DFT results

barium carbonate (R3m)
functional: MACE-MPA-0 (machine-learned potential)
relative energy vs. the P63/mmc polymorph: -88.48 meV per atom

Al3P2As (P3m1), +2.25% biaxial strain in the (10-10) plane
functional: DFT-PBEsol
volume per atom: 21.9 Å3/atom

NiO (Fm-3m), -3% biaxial strain in the (110) plane
functional: WC
net magnetic moment μ: 0.79 μB per atom

lead(II) sulfide (Fm-3m), using the PbSe cell parameters
functional: GW (G0W0@PBE)
calculated minimum direct energy gap: 0.956 eV
experimental value: unstrained PbS (rocksalt, Fm-3m): smallest direct gap = 0.41 eV (300 K)

Ca2CuS3 (P-6)
functional: PET-OMat-S (machine-learned potential)
remark: without LO-TO splitting
highest phonon wavenumber at q = 0 (without LO–TO splitting): 329 cm-1

ordered GaTe$_{0.5}$S$_{0.5}$ (R-3m)
functional: DFT-PBE
volume per atom: 22.0 Å3/atom

Bi2Te3, sheet
functional: DFT-PBEsol
ΔE$_f$: -0.19 eV per atom

HTT lanthanum cuprate, +2% uniaxial deformation along [001], cell otherwise fixed
functional: DFT (LDA)
density of states within about 0.2 eV of the Fermi energy: 0.155 states/eV per atom

TaWMo (Fmm2), +3% uniaxial strain along [100]
functional: PET-OMat-S (machine-learned potential)
volume per atom: 16.8 Å3/atom

VHf$_2$C$_3$ (P2/m)
functional: rSCAN
remark: doubtful: it includes the strain energy of another functional's geometry
ΔE$_f$: -0.87 eV per atom

InBN2 (P3m1)
functional: rev-vdW-DF2
conduction-band effective mass: 0.16 m_0

Pb3Se2Te (C2/m)
functional: HSE06@PBE
calculated band-gap energy: 0.49 eV

AlAuTe$_2$ (P-6m2), at p = 2 GPa
functional: DFT (LDA)
density of states within about 0.4 eV of the Fermi energy: 0.433 states/eV per atom

oP10-chromium tetraboride
functional: r2SCAN+rVV10
remark: doubtful: it includes the strain energy of another functional's geometry
ΔE$_f$: -0.27 eV per atom

LaTaO4 (Cmc21), +2.4% biaxial strain in the (001) plane
functional: DFT-PBEsol
calculated minimum direct energy gap: 3.371 eV

SnGeSiN4 (Cm), +0.5% biaxial strain in the (001) plane
functional: PBE0@PBE
calculated minimum direct energy gap: 2.987 eV

AlSc$_2$In$_3$N$_6$ (P31m)
functional: PET-OMat-S (machine-learned potential)
remark: without LO-TO splitting
highest phonon wavenumber at q = 0 (without LO–TO splitting): 645 cm-1

RhFe$_3$N (Pm-3m)
functional: DFT-PBEsol
remark: doubtful
bulk modulus B$_0$: 202 GPa

TlSe-type TlInTe$_2$ (I4/mcm)
functional: PET-MAD-S 1.6 (machine-learned potential)
c$_{44}$: 9.95 GPa
VRH Poisson's ratio: 0.272
longitudinal wave velocity of the polycrystalline aggregate: 2.265 km s⁻¹
shear sound speed (polycrystalline): 1.268 km s⁻¹
Debye temperature from elastic constants: 129.6 K
experimental value: Debye temperature = 148 K (TlSe type)

SnGeSi2O8 (Cmm2), +1.6% biaxial strain in the (100) plane
functional: rigid-ion Morse (force field)
volume per atom: 9.7 Å3/atom

ordered Sn$_{2.5}$Ge$_{0.5}$C$_2$ (R3m)
functional: rev-vdW-DF2
volume per atom: 18.4 Å3/atom

BaSrZr2O6 (Amm2)
functional: DFT (r2SCAN)
remark: doubtful: this method may have relaxed the cell to another structure than the given one
calculated band-gap energy: 3.79 eV

WCrO6 (P4/mmm)
functional: PET-OMat-S (machine-learned potential)
remark: without LO-TO splitting
highest phonon wavenumber at q = 0 (without LO–TO splitting): 692 cm-1

Al5P2As2Sb (R3m)
functional: PBE+D3(BJ)
volume per atom: 23.0 Å3/atom